DFT results

Within GGA-PBEsol, TlLiO2 (space group P3m1, trigonal) is found to have an enthalpy of formation of -1.21 eV per atom.